BaMg2Sb2 (I4/mmm, no. 139), (103) facet, Mg termination above Sb, from the bulk band edges
functional: r2SCAN+rVV10
ionization energy: 3.8 eV

cristobalite-like boron phosphate, (100) facet, a half layer of O termination above O, from the bulk band edges
functional: HSE06 hybrid DFT
ionization energy: 11.7 eV

hafnium trisulfide (HfS3) (Cmcm, no. 63), (170) facet, S termination above S, Hf, S, S, S, S, Hf, S and Hf, from the bulk band edges
functional: r2SCAN+rVV10
ionization energy: 6.0 eV

lead sesquioxide (Pb2O3) (P21/c, no. 14), (10-1) facet, O termination above O and O, from the bulk band edges
functional: r2SCAN meta-GGA
ionization energy: 6.1 eV

zinc silicate-II, (101) facet, a half layer of Zn termination above Zn and O, from the bulk band edges
functional: r2SCAN meta-GGA
ionization energy: 6.8 eV

ilmenite-type NiMnO3, (10-14) facet, O termination above 2 O, from the bulk band edges
functional: r2SCAN+U
ionization energy: 7.3 eV

YTa3N6 (P21/m, no. 11), (10-1) facet, N termination above Ta, from the bulk band edges
functional: r2SCAN meta-GGA
ionization energy: 5.2 eV

YCuSe2 (C2/m, no. 12), (100) facet, Cu termination above Se, from the bulk band edges
functional: r2SCAN meta-GGA
ionization energy: 5.2 eV